First-principles data

Task: estimate the optB88-vdW result for the point defect V_Mg× (11-fold site) in Zn₄Mg₆Sr (space group P-6m2) (33-site supercell, all Δμ = 0 relative to the elemental phases) (remark: doubtful: it includes the strain energy of another functional's geometry).
Answer: formation energy E_f 1.3 eV

Q: What does MACE-MPA-0 (machine-learned potential) give for the point defect Moᵢ× in MoTa₃S₇Se (space group R3m) (36-site supercell, all Δμ = 0 relative to the elemental phases) (remark: doubtful: it includes the strain energy of another functional's geometry)?
A: The formation energy E_f is 0.7 eV.

Q: What does LDA give for the point defect Se_Sb× (site 1 of 4) in Ge₂Sb₄SeTe₇ (space group Pm) (28-site supercell, all Δμ = 0 relative to the elemental phases) (remark: doubtful: it includes the strain energy of another functional's geometry)?
A: The formation energy E_f is 1.1 eV.

Q: What does r2SCAN+D3(BJ)-ATM give for the point defect Mgᵢ× in spinel magnesium indium selenide (28-site supercell, all Δμ = 0 relative to the elemental phases)?
A: The formation energy E_f is 0.1 eV.

Q: What does GGA-PBEsol give for the point defect V_C× (site 3 of 5) in WNbSi₃C₅ (space group P3m1) (40-site supercell, all Δμ = 0 relative to the elemental phases)?
A: The formation energy E_f is 2.9 eV.

Task: estimate the HSE result for a neutral Ge vacancy (site 3 of 4) in SnGe5Si2 (space group Amm2) (32-atom cell, from the pure elements) (remark: doubtful: it includes the strain energy of another functional's geometry).
Answer: formation energy E_f 1.8 eV

Q: What does SCAN give for the point defect V_Te× in a sheet of indium monotelluride (InTe) (in the indium-rich limit, using a cell of 36 atoms) (remark: doubtful: it includes the strain energy of another functional's geometry)?
A: The formation energy E_f is 1.6 eV.

Task: estimate the MACE-MPA-0 (machine-learned potential) result for the point defect Cu_Cr× in CrInCuS₄ (space group Imma) (28-site supercell, all Δμ = 0 relative to the elemental phases).
Answer: formation energy E_f 2.3 eV

Task: estimate the vdW-DF3-opt1 result for the point defect V_Pt× (11-fold site) in SnPt₄ (space group C2/c) (in the platinum-rich limit, using a cell of 30 atoms) (remark: doubtful: it includes the strain energy of another functional's geometry).
Answer: formation energy E_f 1.0 eV

Task: estimate the GGA-PBEsol result for a neutral O interstitial in Hf6GaBi2 (space group P-62m) (27-atom cell, from the pure elements).
Answer: formation energy E_f -4.0 eV

Task: estimate the SG4 result for a neutral Ti vacancy (site 1 of 4) in Ti7CN6 (space group C2/m) (42-atom cell, from the pure elements) (remark: doubtful: it includes the strain energy of another functional's geometry).
Answer: formation energy E_f 5.0 eV

Q: What does PBEsol+D3(BJ) give for the point defect Ag_Mg× in AgMgCsSe₂ (space group C2/m) (30-site supercell, all Δμ = 0 relative to the elemental phases) (remark: doubtful: it includes the strain energy of another functional's geometry)?
A: The formation energy E_f is 3.2 eV.